DFT results

Formula & Case & Method & Remark & ΔZPE of the pre-reaction complex (vs. free molecule + bare glass) [eV] & Transition-state ΔZPE with respect to the free molecule and the bare glass [eV] & Reaction zero-point correction ΔZPE (vs. free gas and empty glass, by-product outgassed) [eV] \\
\hline
a-SiC:H with 42 at.% H (modeled as Si40C44H60) & reaction Si-H + H2O → Si-OH + H2 of one molecule with one Si-H bond, at one bond of length 1.49 Å chosen for a low saddle-point energy, nearest-neighbour distances of the attacked Si 1.49 Å (H) and 1.86, 1.90, 1.92 Å (C), leaving H coordinated to 1 Si & r²SCAN+rVV10 & the glass is a bond-switching model & 0.05 & -0.04 & -0.16 \\